At the GGA-PBEsol level, a sheet of CaI2 shows an E_vac − E_VBM of 6.7 eV.
At the GGA-PBEsol level, cubic CaTiO3 (Pm-3m) shows a formation enthalpy of -3.2 eV atom⁻¹. Experimentally, CaTiO3 (Pnma) has a formation enthalpy of -397.4 kcal/mol.
At the rev-vdW-DF2 level, ScBN2 (P-6m2) shows a formation enthalpy of 0.0 eV atom⁻¹.
At the r²SCAN level, GaAl2 (P-3m1) (+3% uniaxial strain along [0001]) shows a density of states N(E) averaged over approximately EF ± 0.2 eV of 0.359 states/eV per atom, a ⟨vF⟩ of 14.96 10⁵ m/s, a strain energy Es of 6.380 meV atom⁻¹ and an applied uniaxial stress (σ > 0 for tension) of 3.604 GPa.
According to rev-vdW-DF2, W2S3Te (P3m1) (+1% strain along the [1-100] axis, no transverse cell relaxation) has an average nearest-neighbor distance of 2.478 Å, a shortest bond length from Te to its first coordination sphere of 2.716 Å and a longest Te–neighbour distance in the first coordination sphere of 2.722 Å.
According to DFT-LDA, MgHgTe2 (Imma) (remark: doubtful: it includes the strain energy of another functional's geometry) has a formation enthalpy of -0.4 eV atom⁻¹.
At the GGA-PBEsol level, BaSrHf2Au4Bi4 (R3m) (on the lattice of BaSrHf2Pt4Bi4) shows an average nearest-neighbor distance of 2.848 Å and a d_avg (Au site to first-shell neighbours) of 2.852 Å.
At the GGA-PBEsol level, HfGe3O8 (C2/m) shows a theoretical band-gap energy of 2.0 eV.
According to SevenNet-0 (machine-learned potential), GdGaO3 (R3c) has an elastic constant C44 of 60.38 GPa.
According to GGA-PBE, Pb2TiTaO6 (Pmm2) (at 1.5 gigapascals) has a volume per atom of 13 Å³/atom.
According to SevenNet-0 (machine-learned potential), Be3CuO4 (Amm2) (remark: doubtful: the cell is unstable against strain in DFT) has an arithmetic mean of the Voigt and Reuss shear moduli of 54.72 GPa and a Young's modulus E in the Hill approximation of 146.9 GPa.
At the GGA-PBE level, TiVC2 (R-3m) (-3% (11-20) biaxial strain, out-of-plane dimension fixed) (remark: doubtful) shows a strain energy Es of 39.84 meV atom⁻¹.